Simulation summary

At the r2SCAN+rVV10 level, Be4Pt3 (I4/mmm, tetragonal) shows a density of 13.59 g/cm³, an energy above competing phases of 21 meV/atom, a cohesive energy of 5.53 eV/atom and a states at Fermi level of 0.36 per eV per atom. At the G0W0@r2SCAN level, SrCaSn (Pnma) (start: r²SCAN) shows a least direct gap by G0W0 from r2SCAN of 0.82 eV and an excess of the least direct gap over the band gap by G0W0 from r2SCAN of 0.00 eV. At the HSE06 hybrid DFT level, TlInSe2 (R-3m) shows a computed band gap of 0.4 eV. Experimentally, TlInSe2 (I4/mcm) has a band gap of 1.2 eV (indirect). According to r2SCAN+rVV10, HgI4 (C2/c, monoclinic) (treated as non-magnetic) has a density of 5.60 g/cm³, a cohesive energy of 1.44 eV/atom and a states at Fermi level of 0.155 per eV per atom.